compound	symmetry	system	functional	remark	highest optical phonon frequency at Γ [1/cm]
Ag2LiGe	Fm-3m	-	PBEsol	without LO-TO splitting	327
LiAu5	F-43m	-	PBEsol	without LO-TO splitting	245
half-Heusler ScNiSb	F-43m	at 5 GPa	PBEsol	without LO-TO splitting	266
CuBa2O2Cl	R-3m	+0.5% uniaxial strain along [0001]	PET-MAD-S 1.6 (machine-learned potential)	without LO-TO splitting	650